Calculations on TiCl2 in Fmm2 (biaxially strained by -0.5% in the (010) plane) with HSE06+D3 (remark: doubtful) yield an electron effective mass of 0.97 m_e.
With rVV10, we obtain for In3Pd3Ni4 in P2/m (remark: doubtful: it includes the strain energy of another functional's geometry) a formation energy of -0.1 eV/atom.
With PET-MAD-S 1.6 (machine-learned potential), we obtain for Pb5CdS2Se4 in P1 a bulk modulus of 41 GPa.
Calculations on V4N in Pm-3m (biaxially strained by -0.5% in the (110) plane) with r²SCAN+rVV10 yield a density of states within about 0.2 eV of the Fermi level of 1.120 states/eV per atom, an energy relative to the unstrained cell of -0.465 meV/atom and a mean in-plane stress, positive in tension of 0.999 GPa.